Calculated properties

Q: What does rVV10 give for monoclinic Zr2TiSe3Te3 in No. 8?
A: The lowest zone-center optical phonon frequency (negative if imaginary) is 45.72 1/cm.

Q: What does MACE-MPA-0 (machine-learned potential) give for the (10-10) surface of trigonal Ti2Co3Ga in No. 164 (3.5 Å thick film)?
A: The surface energy per unit area is 2.1 J/m^2.

Q: What does PBEsol+SOC give for a neutral ytterbium antisite on the manganese site in cubic Yb2MnS4 in No. 227 (cell size N_atoms = 28) (remark: doubtful; 4f moments left out)?
A: The electronic DOS in a window of about ±0.4 eV centered on the Fermi energy is 0.251 states/eV per atom, the M_tot per cell is 14.36 μB, the highest spin magnetic moment among all atomic sites is 3.994 μB and the magnitude of the largest atomic orbital magnetic moment is 0.009 μB.

As measured, InGaP2 (phase not stated) has a band gap of 1.83 eV (p-type layer in tandem cell).
Task: estimate the vdW-DF-cx result for the (11-20) surface of trigonal InGaP2 in No. 156 (6.0 Å thick film).
Answer: calculated energy band gap 1.1 eV

Task: estimate the DFT (r2SCAN) result for the (100) surface of tetragonal Sr2Pd4P3 in No. 119 (8.4 Å thick film).
Answer: average nearest-neighbor distance ⟨d_NN⟩ 2.535 Å, slab thickness between the outermost nuclei 6.570 Å and minimum nearest-neighbour distance 2.284 Å

Task: estimate the DFT (PBEsol) result for the (101) surface of tetragonal BaSr2Fe2O6 in No. 139 (7.6 Å thick film) (remark: not the ground state).
Answer: electronic DOS in a window of about ±0.2 eV centered on the Fermi energy 0.323 states/eV per atom, spin polarization P close to the Fermi level -71.59 % and highest spin magnetic moment among all atomic sites 3.449 μB

Q: What does vdW-DF2 give for the (001) surface of orthorhombic Au5Ag6Cu in No. 71 (18.1 Å thick film)?
A: The electron work function is 5.1 eV.

Task: estimate the hybrid DFT (HSE06) result for a (100)-oriented slab of CoPt2Ni4 (film thickness ~8 Å, plane indexed on the ordered lattice, Fe replacing the outermost Pt atoms).
Answer: calculated energy band gap 0.0 eV

Q: What does hybrid DFT (HSE06) give for orthorhombic SrMg2CrN4 in No. 31?
A: The calculated energy band gap is 2.8 eV.

Q: What does r2SCAN+SOC give for the (110) surface of tetragonal CaLa4Y in No. 123 (10.4 Å thick film)?
A: The electron work function is 2.8 eV.

Task: estimate the DFT (r2SCAN) result for the (001) surface of tetragonal Rb2SrSnTe4 in No. 121 (15.9 Å thick film).
Answer: surface energy per unit area 0.5 J/m^2

Task: estimate the hybrid DFT (HSE06) result for triclinic Sr2Ga2TaNbO10 in No. 2.
Answer: ρ_calc 5.670 g/cm^3, average nearest-neighbor distance ⟨d_NN⟩ 1.950 Å, cell parameter a 5.779 Å, lattice constant b 5.783 Å, c 7.499 Å and average nearest-neighbor distance around Ta (CN = 6) 1.980 Å